Computed values

[r2SCAN] LaAuAl [Pnma], (101) surface, ending in La over LaAu: outer atoms move out from slab middle (La) = -0.11 Å
[HSE06] CuAl(Te1−xSex)2 (x = 0.104) [I-42d], disordered solid solution: computed band gap with spin-orbit coupling = 2.00 eV, computed gap bowing = 1.51 eV
[r2SCAN] ScCoB4 [Pbam], B_Co–Co_B double antisite, charge: 0: energy to exchange two nearby atoms = 3.90 eV
[HSE06] MgCd2S3 [Cmc2_1], (110) surface, top layer Cd2S2, then MgCdS2, from the bulk band edges: electron affinity = 4.0 eV
[r2SCAN with HSE06 band edges] MgCdO2 [Cm], H(i): transition level above valence band (+1/0) = 2.36 eV, transition level below conduction band (+1/0) = 0.06 eV
[r2SCAN] Bi2IrO6 [Pc], neutral v(O), Wyckoff position 2a at (0.15, 0.01, 0.81), O-rich limit: defect formation energy = 0.4 eV
[r2SCAN+U] SrMnF4 [I4_1/a], (112) surface, top layer F, then 2 F: filled surface states above valence top = 0.39 eV, tensile surface stress averaged over directions = 1.1 N/m
[r2SCAN] Zn3BeSe4 [P-43m], (100) surface, ending in half a plane of Zn over 2 Se, from the bulk band edges: electron affinity = 3.1 eV
[r2SCAN] Ni8N [Fm-3m], (110) surface, top layer a half-occupied layer of Ni, then Ni4N: surface energy = 2.1 J/m²
[PBE0] HfO2 [Pca21], Al on Hf's site next to Sr on Hf's site (remark: the host may rearrange around Al_Hf–Sr_Hf(-1)): binding energy (positive if they attract) (Al_Hf(-1) + Sr_Hf(0) → Al_Hf–Sr_Hf(-1)) = 1.49 eV
[r2SCAN+rVV10] zirconium trisulfide (ZrS3) [P2_1/m], (101) surface, top layer S, then S and ZrS: tensile surface stress averaged over directions = 0.2 N/m
[r2SCAN] LaRu3B2 [P6/mmm], (11-21) surface, top layer a half-occupied layer of Ru, then LaRu2B2: surface energy = 1.9 J/m²
[r2SCAN] tarapacaite (potassium chromate), (100) surface, top layer KO, then K: outer atoms move out from slab middle (O) = -0.22 Å, outer atoms move out from slab middle (K) = -0.31 Å
[HSE06] diamond cubic Si [Fd-3m], C on Si's site next to interstitial H: binding energy (positive if they attract) (C_Si(0) + H_i(+1) → C_Si–H_i(+1)) = 0.45 eV, binding energy (positive if they attract) (C_Si(0) + H_i(0) → C_Si–H_i(0)) = 1.17 eV, binding energy (positive if they attract) (C_Si(0) + H_i(-1) → C_Si–H_i(-1)) = 0.70 eV
[PBE0] IGZO (InGaZnO4) [P2/m], v(In)–H(i) complex, ordered alloy structure (remark: the host may rearrange around v_In–H_i(+1)): transition level above valence band (+1/-1) = 1.47 eV
[r2SCAN+rVV10 with HSE06 band edges] Mg2BrCl3 [R-3m], Br on Cl's site: zero phonon line (electron capture at charge +1) = 5.72 eV, relaxation energy (electron capture at charge +1) = 1.16 eV, mean phonon energy (electron capture at charge +1) = 26 meV, lower bound on the Huang Rhys factor (electron capture at charge +1) = 44.7, classical barrier to nonradiative capture (electron capture at charge +1) = 4.46 eV, emission peak if radiative (electron capture at charge +1) = 4.56 eV
[r2SCAN] tetragonal Ba2YCu3O6 [P4/mmm], (102) surface, top layer O, then CuO (out of CuO2) and Ba: work function = 3.9 eV
[r2SCAN] α-alumina [R-3c], C(Al)–Cl(O) complex (remark: C_Al–Cl_O(-2) can rearrange into a lower defect; C_Al–Cl_O(-2) has rearranged away from the named sites; C_Al–Cl_O can rearrange into a lower defect; the host may rearrange around C_Al(-3)): binding energy (positive if they attract) (C_Al(-3) + Cl_O(+1) → C_Al–Cl_O(-2)) = 3.23 eV
[r2SCAN] MgCd [Pmma], (001) surface, top layer Mg, then Cd: tensile surface stress averaged over directions = 0.6 N/m
[r2SCAN] SrMg2PtAu [I4mm], (103) surface, ending in Mg over Pt and, on the other side, ending in Mg over Au: mean surface energy = 0.84 J/m², mean tensile surface stress averaged over directions = 0.7 N/m
[r2SCAN with HSE06 band edges] sarabauite CaSb10O10S6, La(Ca) (remark: further charges may be stable; The perfect crystal gains by a distortion that a defect or a carrier set off in another calculation, so it is probably unstable at 0 K, and these numbers are for the undistorted form): transition level above valence band (+1/0) = 2.44 eV, transition level below conduction band (+1/0) = 0.07 eV
[r2SCAN+rVV10 with HSE06 band edges] hexagonal boron nitride, Si(N): unpaired electrons (charge +3) = 0.00, unpaired electrons (charge +1) = 0.00, unpaired electrons (charge 0) = 1, unpaired electrons (charge -1) = 0.00
[r2SCAN+rVV10 with HSE06 band edges] WO2Cl2 [Pmc21], S on Cl's site (remark: further charges may be stable): emission width at 300 K (hole capture at charge -1) = 0.56 eV
[r2SCAN] TbIr4B4 [P4_2/n], (110) surface, top layer a half-occupied layer of Tb, then B: tensile surface stress averaged over directions = 2.0 N/m